compound, case, functional, remark, Zr 3d5/2 binding energy shift relative to the substrate peak [eV]
"hydroxylated (-111) surface of monoclinic ZrO2 (2.3 terminal OH/nm², 2.3 bridging OH/nm², 2.3 H2O/nm²)", surface Zr atom (bonded to 7 O; 2.7 Å below the surface's top heavy atom; one of 9 alike), PBEsol ΔSCF on r²SCAN+rVV10 geometries, "its lab check passed, but had no case like this; less sure for a transition metal in a compound", 0.14